Computed values

α-cristobalite SiO₂(101) surface with 4.9 single silanol groups per nm², Hf atom (in C12H15Hf; bonded to H and 10 C, and to O of the surface) of the adsorbed product of the step O-Hf(MeCp)2(OMe)* → O-HfH(MeCp)2* + H2C=O (earlier: Hf(MeCp)2Me(OMe) binds at O-H and loses Me as CH4), adsorbed at an areal density of 0.61/nm²
functional: r2SCAN+rVV10
remark: the product may have lower forms
bond length d(Hf-H): 1.87 Å
shortest Hf–C bond: 2.45 Å
max. Hf-C bond distance: 2.56 Å
Hf–O bond length to the surface: 1.97 Å
z coordinate relative to the highest non-hydrogen atom of the slab without adsorbate: 1.9 Å